DFT results

ωB97M-V//ωB97X-D3(BJ) run on gaseous PtCl, name: platinum monochloride (remark: not checked against measurements; includes a large, rough spin-orbit shift) finished: AIE = 9.57 eV
ωB97M-V//ωB97X-D3(BJ) run on gaseous Nb(SiH3)Cl3, name: trichloro(silyl)niobium (remark: not checked against measurements) finished: AIE = 7.72 eV
r²SCAN-D4//ωB97X-D3(BJ) run on gaseous SiF3O, name: trifluorosiloxy radical finished: AIE = 12.60 eV
ωB97M-V//ωB97X-D3(BJ) run on gaseous (CH3)2NCNCH(CH3)2 (remark: not checked against measurements) finished: AIE = 5.34 eV